Simulation summary

CH<sub>3</sub>C(C)CC(CH)CH<sub>2</sub> + O → CH<sub>2</sub>C(C)CC(CH)CH<sub>2</sub> + OH reaction with all species adsorbed on Ru(10-15) | RPBE//rev-vdW-DF2 (remark: not checked against measurements) | reaction energy (each species adsorbed separately) 0.23 eV
W(110) with 5.3 Cl/nm² on the terrace, etch step *WOCl + *Cl → WOCl2(g) (the W is an adatom, and takes Cl from the terrace), 1.13 nm^2 surface supercell | r2SCAN+rVV10 (remark: not checked against measurements; the open-shell product is less sure) | reaction energy (to the separated products) 5.55 eV | desorption energy of the gaseous product 4.87 eV | desorption energy of the gaseous product (from its lowest adsorbed form found) 5.39 eV
pristine Cu(111), reaction Hf(NMe2)4 → Hf(NMe2)3* + NMe2* (Hf(NMe2)4 = tetrakis(dimethylamido)hafnium) at a full inhibitor layer of diethyl sulfide (bound by Et2S → C4H9S* + ½ H2; 2.7 per nm²), simulation cell cross-section 1.48 nm² | rev-vdW-DF2//r2SCAN+rVV10 (remark: not checked against measurements; a product has no bond to the surface, and might desorb; the inhibitors move aside, over an unknown barrier) | reaction energy (from the separated reactants to the adsorbed products) 0.38 eV
a-Ta<sub>2</sub>O<sub>5</sub>, reaction Ta-O + H2O → Ta-OH + H-O of one molecule with one Ta-O bond, breaking one 2.06 Å bond, chosen for its low saddle-point energy, between an attacked Ta with 5 O ligands and a leaving O linking 2 Ta at an angle of 139° | PBE0-D3(BJ) on r2SCAN+rVV10 geometries (remark: the same calculation in r2SCAN+rVV10 missed its lab check on reaction energies; a learned potential made the glass; other bonds change too; the search is unsure in glasses with a metal; the attacked bond doesn't fully break) | reaction energy (from the free gas and the empty glass, negative if favourable) -0.37 eV
Si<sub>0.5</sub>Ge<sub>0.5</sub>(100)(2×1) at 1 ML H coverage (one H on each dimer atom), reaction Si-H* + BuSH → Si-SBu* + H2 (BuSH = butanethiol), simulation cell cross-section 1.22 nm² | rev-vdW-DF2//r2SCAN+rVV10 (remark: not checked against measurements; one random arrangement of the alloy) | reaction energy (from the separated reactants to the adsorbed products) -0.86 eV | reaction energy (from the separated reactants to the separated products) -0.81 eV | desorption energy of the gaseous product 0.05 eV
surface reaction HfCl<sub>2</sub>(a) → HfCl(a) + Cl(a) on the Si termination of HfSi(210) (unit cell axes b < c < a) | optB88-vdW//rev-vdW-DF2 (remark: this method puts whole depositions too far uphill) | reaction energy (each species adsorbed separately) 1.03 eV
the reaction N2H4* → 2 NH2* on Mo(110) precovered with 2.3 (Cp) per nm², 1.75 nm² cell | RPBE//rev-vdW-DF2 (remark: not checked against measurements) | reaction energy (each species adsorbed separately) -2.75 eV
reaction Al(CH<sub>3</sub>)<sub>2</sub>Cl* → Al(CH<sub>3</sub>)Cl* + CH<sub>3</sub>* on Al-terminated γ-TiAl(110) | optB88-vdW//rev-vdW-DF2 (remark: this method puts whole depositions too far uphill) | reaction energy (each species adsorbed separately) -0.01 eV
conversion of surface-bound cyclo[CH(O)CH<sub>2</sub>CH<sub>2</sub>CHCHCH<sub>2</sub>CH<sub>2</sub>CH] to cyclo[CCH<sub>2</sub>CH<sub>2</sub>CH(O)CHCH<sub>2</sub>CH<sub>2</sub>CH] by O adatoms, with OH* as co-product, on Rh(211) | optB88-vdW//rev-vdW-DF2 (remark: not checked against measurements) | reaction energy (each species adsorbed separately) -0.36 eV
amorphous SiO2 with 4.1 OH per nm², carrying the product of O-H* + Mo(C6H6)2 → O-Mo(C6H6)(C6H6·H)*, reaction Mo(C6H6)(C6H6·H)* + H2 → MoH(C6H6)(C6H6·H)* + H* (with that H on an atom that held the fragment, and then MoC12H14 leaves to the gas), simulation cell cross-section 1.45 nm² | optB88-vdW//r2SCAN+rVV10 (remark: not checked against measurements; one patch of a glass that a learned potential made; the precursor's own reaction is doubtful; the slab has a lower form) | reaction energy (from the separated reactants to the adsorbed products) 0.01 eV | reaction energy (from the separated reactants to the separated products) 1.54 eV | desorption energy of the gaseous product 1.52 eV
a-Al<sub>2</sub>O<sub>3</sub> (7.2 OH/nm²), reaction C4H10O3P* + H* → C4H10 + HO3P* at a full inhibitor layer of butylphosphonic acid (bound by BuPO3H2 + OH* → PC4H10O3* + H2O; 5.4 per nm²), simulation cell cross-section 1.11 nm² | r2SCAN+rVV10 (remark: this method missed its lab check on layers' densities and losses; one patch of a glass that a learned potential made; other bonds change too; the slab has a lower form) | reaction energy (to the adsorbed products) -1.23 eV | reaction energy (to the separated products) -1.01 eV | desorption energy of the gaseous product 0.22 eV
clean (100)-oriented TiN surface, reaction Mo(C6H6)2 → C12H11Mo* + H* (by C-H scission, on the surface's metal atoms) at a full inhibitor layer of bis(dimethylamino)dimethylsilane (bound by SiMe2(NMe2)2 → SiC4H12N* + C2H6N*; 1.1 per nm²), simulation cell cross-section 1.78 nm² | rev-vdW-DF2//r2SCAN+rVV10 (remark: not checked against measurements; a structure isn't fully relaxed) | reaction energy (from the separated reactants to the adsorbed products) 1.12 eV